{"compound": "RuCo₆Ni", "space_group": "No. 6", "system": "under uniaxial strain of -2.25% in the [001] direction, other dimensions fixed", "method": "DFT-PBEsol", "density of states within about 0.2 eV of the Fermi energy [states/eV per atom]": 1.390, "spin polarisation of the electronic states near the Fermi level [%]": -30.25, "largest local spin magnetic moment μ_spin [μB]": 1.624, "axial stress under uniaxial loading (tensile positive) [GPa]": -10.37}
{"compound": "MnFeNi2", "space_group": "Pmmm", "method": "AM05", "remark": "doubtful: it includes the strain energy of another functional's geometry", "formation enthalpy [eV atom⁻¹]": -0.04}
{"compound": "PbFCl-type bismuth oxybromide", "system": "biaxially strained by +2.4% in the (001) plane", "method": "PBE+D3(BJ)", "total (electronic + ionic) dielectric constant": 76.1}
{"compound": "WC-type niobium nitride", "method": "DFT-PBE", "formation enthalpy [eV atom⁻¹]": -1.18, "experiment": "NbN (phase not stated): formation enthalpy -235.9 kJ/mol (298 K)"}
{"compound": "CdZn4S3Se2", "space_group": "R3m", "method": "DFT (LDA)", "average electron effective mass [m_e]": 0.14}
{"compound": "Zr₂As₃PS₁₂", "space_group": "No. 6", "method": "DFT-PBEsol", "calculated band gap [eV]": 0.91}
{"compound": "Sc₂Ni₂SnS", "space_group": "No. 160", "system": "biaxially strained by +2% in the (0001) plane", "method": "PET-OMat-S (machine-learned potential)", "atomic volume [Å³/atom]": 18.1}
{"compound": "zirconium nitride", "space_group": "No. 194", "system": "using the TaN cell parameters", "method": "DFT-r2SCAN", "second-order elastic constant C13 [GPa]": 269.9, "second-order elastic constant C33 [GPa]": 763.3, "second-order elastic constant C44 [GPa]": 135.9, "Voigt-Reuss-Hill Poisson ratio ν_VRH": 0.323, "longitudinal sound velocity vl (polycrystalline) [km/s]": 8.805, "transverse elastic wave velocity in the polycrystal [km/s]": 4.500, "experiment": "unstrained ZrN (Fm-3m): Poisson's ratio 0.25"}
{"compound": "PbFe2O4", "space_group": "Ama2", "method": "DFT-PBE", "remark": "not the ground state", "total magnetic moment per atom [μ_B/atom]": 1.43}
{"compound": "GeSi₅C₅Sn", "space_group": "No. 146", "system": "biaxially strained by -1% in the (0001) plane", "method": "DFT-PBE", "calculated Eg (direct) [eV]": 2.132}
{"compound": "galena (PbS)", "space_group": "Fm-3m", "method": "DFT-PBE", "calculated Eg (direct) [eV]": 0.495, "experiment": "smallest direct gap 0.41 eV (rocksalt, 300 K, direct)"}
{"compound": "ordered In₀.₅Al₀.₅N", "space_group": "No. 156", "system": "biaxially strained by +1% in the (101̄0) plane", "method": "HSE06@PBE", "calculated Eg (direct) [eV]": 1.910, "experiment": "In0.5Al0.5N (alloy, wurtzite, P63mc): optical gap 2.56 eV (film, sputtered on sapphire, degenerate n-type 10^20-10^21 cm-3, Burstein-Moss shifted)"}